Simulation summary

DFT (r2SCAN) run on Er₃O₄I (P4/mmm) finished: shear modulus = 28 GPa, Young's modulus = 74 GPa
DFT (r2SCAN) run on FeGa2S4 (I-4) finished: shear modulus = 22 GPa, Young's modulus = 57 GPa
r2SCAN+U run on thortveitite-type Mn₂P₂O₇ finished: shear modulus = 53 GPa, Young's modulus = 139 GPa
DFT (PBEsol) run on Cr2MnC2 (Cmcm) finished: shear modulus = 152 GPa, Young's modulus = 394 GPa
r2SCAN+rVV10 run on Sc₃Gd₂Rb₅O₁₀ (C2/m) finished: shear modulus = 58 GPa, Young's modulus = 146 GPa
r2SCAN+rVV10 run on Be₅Cd₂Mg₃Te₁₀ (P1) finished: shear modulus = 23 GPa, Young's modulus = 59 GPa
DFT (r2SCAN) run on Ta₂CSe (P4/nmm) finished: shear modulus = 42 GPa, Young's modulus = 107 GPa
r2SCAN+D4 run on Sc2TaS6 (C2/m) finished: shear modulus = 35 GPa, Young's modulus = 88 GPa
DFT (r2SCAN) run on ZrVC2 (R-3m) finished: shear modulus = 188 GPa, Young's modulus = 456 GPa
DFT (r2SCAN) run on VTiC (I4̄2d) finished: shear modulus = 113 GPa, Young's modulus = 288 GPa
DFT (r2SCAN) run on NbAgO₃ (P2₁/c) finished: shear modulus = 39 GPa, Young's modulus = 105 GPa
DFT (r2SCAN) run on TiMg₁₉O₂₀ (Cmmm) finished: shear modulus = 128 GPa, Young's modulus = 305 GPa
DFT (r2SCAN) run on β-GaS (P6₃/mmc) finished: shear modulus = 16 GPa, Young's modulus = 39 GPa
DFT (r2SCAN) run on YThN2 (R-3m) finished: shear modulus = 101 GPa, Young's modulus = 254 GPa
r2SCAN+U run on Cu2MoO4 (I41/amd) finished: shear modulus = 8 GPa, Young's modulus = 23 GPa
DFT (r2SCAN) run on SnPt₈ (I4/mmm) finished: shear modulus = 57 GPa, Young's modulus = 160 GPa
DFT (PBEsol) run on IrCa₂Ge₃ (P6/mmm) finished: shear modulus = 39 GPa, Young's modulus = 98 GPa
DFT (PBEsol) run on AlInO₃ (C2/m) finished: shear modulus = 66 GPa, Young's modulus = 173 GPa
DFT (r2SCAN) run on wurtzstannite ZnCu₂SiSe₄ finished: shear modulus = 31 GPa, Young's modulus = 82 GPa
DFT (r2SCAN) run on ErOF (P2₁/c) finished: shear modulus = 63 GPa, Young's modulus = 164 GPa
r2SCAN+rVV10 run on InS (P6₃/mmc) finished: shear modulus = 17 GPa, Young's modulus = 44 GPa
DFT (PBEsol) run on Ta₃GaAg₃KO₁₂ (P2₁/m) finished: shear modulus = 86 GPa, Young's modulus = 224 GPa
DFT (r2SCAN) run on ScPbO₂ (R3̄m) finished: shear modulus = 46 GPa, Young's modulus = 123 GPa
DFT (r2SCAN) run on Pt₄SrP₆ (R3̄) finished: shear modulus = 84 GPa, Young's modulus = 214 GPa